Computed values

HSE06 hybrid DFT run on h-boron nitride in #194, Mg_B-Si_B associate, at the measured lattice, charge +1, spin 1/2, about C1 symmetry, nucleus: N with 2 B at 1.43 to 1.44 Å and 1 Mg at 2.00 Å, with the most spin finished: isotropic ¹⁴N hyperfine coupling a = 45.0 MHz, axial ¹⁴N hyperfine coupling b (A∥ = a + 2b) = 35.1 MHz, quadrupole coupling eQVzz/h of ¹⁴N = 4.16 MHz, field-gradient asymmetry η = 0.45, net spin on the atom (in its Voronoi cell) = 0.680 electrons, net s spin on the atom (in its PAW sphere) = 0.025 electrons
PBEsol on HSE06 geometries run on wurtzite GaN in P63mc, Al on Ga's site next to Mn on Ga's site, charge -1, spin 5/2, about C1 symmetry, nucleus: N with 3 Ga at 1.90 to 1.91 Å and 1 Mn at 2.08 Å, 2.08 Å from the atom with the most spin finished: isotropic ¹⁴N hyperfine coupling a = 1.30 MHz, axial ¹⁴N hyperfine coupling b (A∥ = a + 2b) = 0.38 MHz, quadrupole coupling eQVzz/h of ¹⁴N = -1.35 MHz, net spin on the atom (in its Voronoi cell) = 0.091 electrons
r2SCAN on HSE06 geometries run on aluminum nitride, Zr_Al-V_Al associate, charge 0, spin 1, about Cs symmetry, nucleus: N with 2 Al at 1.81 Å and 1 Zr at 1.95 Å, 3.31 Å from the atom with the most spin (remark: in a test radical the isotropic part was over 25% off the all-electron value) finished: isotropic ¹⁴N hyperfine coupling a = 3.21 MHz, axial ¹⁴N hyperfine coupling b (A∥ = a + 2b) = 1.23 MHz
HSE06 hybrid DFT run on β-silicon nitride, Ag_i defect, charge 0, spin 1/2, about C3h symmetry, nucleus: N with 3 Si at 1.73 to 1.74 Å, 5.23 Å from the atom with the most spin, mean of 3 alike finished: isotropic ¹⁴N hyperfine coupling a = 1.17 MHz, axial ¹⁴N hyperfine coupling b (A∥ = a + 2b) = 0.08 MHz, quadrupole coupling eQVzz/h of ¹⁴N = -2.37 MHz, field-gradient asymmetry η = 0.10, net spin on the atom (in its Voronoi cell) = 0.002 electrons, net p spin on the atom (in its PAW sphere) = 0.001 electrons